First-principles data

## scandium dioxide (ScO2) (Fm-3m)
RPA@r2SCAN results
E_form: -2.8 eV/atom